[rev-vdW-DF2] the reaction SiH3N(CH3)2* → N(CH3)2* + SiH3* on Si-terminated tetragonal WSi2(112) precovered with 8.0 Cl per nm², 1.24 nm² cell (remark: the layer has a lower arrangement that the search missed; the surface itself rearranges; the layer rearranges into a lower form than its reference; may include a further rebuilding of the surface): breaking N-Si bond distance at the TS = 2.75 angstrom, imaginary frequency of the transition state (magnitude, rigid slab) = 79 cm⁻¹, total net Bader charge of the adsorbed species in the TS geometry = -0.38 e, zero-point vibrational energy correction to the forward reaction barrier = 0.05 eV
[rev-vdW-DF2] Me-amd elimination, SiHN(C(CH3)(NCH3))(CH3)* → Me-amd* + SiH*, on Ni/Si-terminated NiSi(010) (b < a < c axis convention), Me-amd: N,N'-dimethylacetamidinate: breaking N-Si bond distance at the TS = 2.62 angstrom, imaginary frequency of the transition state (magnitude, rigid slab) = 120 cm⁻¹, total net Bader charge of the adsorbed species in the TS geometry = -1.32 e, zero-point vibrational energy correction to the forward reaction barrier = -0.06 eV
[rev-vdW-DF2] dissociation of adsorbed SiH3N(CH3)2 into adsorbed N(CH3)2 and SiH3 on the Ru/Si-terminated (110) surface of CsCl-structured RuSi bearing 14.4 Si atoms per nm², 0.97 nm² surface supercell: breaking N-Si bond distance at the TS = 2.06 angstrom, imaginary frequency of the transition state (magnitude, rigid slab) = 198 cm⁻¹, total net Bader charge of the adsorbed species in the TS geometry = -0.38 e, zero-point vibrational energy correction to the forward reaction barrier = -0.02 eV